Computed values

When TlGaF₆ (R3̄) is calculated with r2SCAN+D3(BJ)-ATM, the static dielectric constant is 7.6.
When CaTiF₆ (Fm3̄m) is calculated with PBEsol, the static dielectric constant is 6.4.
We ran PBEsol on Y₂ScAg₃O₆ (C2/m) and found that its static dielectric constant is 11.7.
We ran r²SCAN on Ca₄PCl₅ (C2/m) (+2% uniaxial strain parallel to [100]) and found that its static dielectric constant is 7.2.
When Sb3GaS4Te2 (Cm) is calculated with r2SCAN+D3(BJ) (remark: doubtful), the static dielectric constant is 62.5.
We ran PBEsol on LuHfTaO6 (P42nm) and found that its static dielectric constant is 29.9.
When MgF2 (Fd-3m) is calculated with r²SCAN, the static dielectric constant is 2.4. In the lab, MgF2 (phase not stated) shows a static permittivity of 5.5 (radar frequency).
We ran PBEsol on monoclinic Cu₂SiS₃ (remark: doubtful) and found that its static dielectric constant is 11.1.
When Mg₆SO₃Se₂ (P1) is calculated with PBEsol, the static dielectric constant is 8.9.
We ran r²SCAN on MgCdS2 (Pc) and found that its static dielectric constant is 8.9.
We ran PBEsol on CdGa₂O₄ (P4̄2m) (biaxially strained by +2.4% in the (001) plane, cell otherwise fixed) and found that its static dielectric constant is 8.4.
When BaThF₆ (Fm3̄m) is calculated with r2SCAN+D3(BJ), the static dielectric constant is 5.1.
We ran GAM on Cd₂SeS (Cmmm) (remark: doubtful) and found that its static dielectric constant is 10.6.
When ecandrewsite (ZnTiO₃) (under biaxial strain of +1.2% in the (0001) plane) is calculated with PBEsol, the static dielectric constant is 28.2. When unstrained ZnTiO3 (R-3) is measured, the static permittivity is 19 (microwave dielectric resonator).
When Sn₃NO₄F₃ (R3) is calculated with PBEsol, the static dielectric constant is 15.0.
We ran r²SCAN on MgZnCdO₃ (P1) and found that its static dielectric constant is 8.3.